{"compound": "anatase TiO2 (101) (bulk I41/amd, free-standing slab, 6 cation layers)", "system": "2×1 cell, bare, 1 Ge_Ti per 39 Å² cell, dopants in the second cation layer", "method": "r²SCAN on r²SCAN+rVV10 geometries", "remark": "not checked against measurements", "solution energy (taking up rutile GeO2 and giving off rutile TiO2) [eV per Ge]": 0.323, "change on doping in the vacuum-level step (face near the dopants minus far face) [eV]": -0.02}